{"formula": "monoclinic ordered Ga₀.₇₅Al₀.₂₅As(010) slab", "sg": "Cm, monoclinic", "case": "7.9 Å film", "xc": "LDA", "nearest-neighbor distance averaged over all atoms [angstrom]": 2.411, "slab thickness between the outermost nuclei [angstrom]": 6.430, "shortest interatomic distance [angstrom]": 2.390}
{"formula": "Nb₃SnSe₈", "case": "atomically thin sheet", "xc": "PBEsol", "nearest-neighbor distance averaged over all atoms [angstrom]": 2.601, "vertical distance between the top and bottom atoms [angstrom]": 3.150, "a [angstrom]": 7.289, "mean interatomic distance between selenium and its 3 nearest neighbouring atoms [angstrom]": 2.627}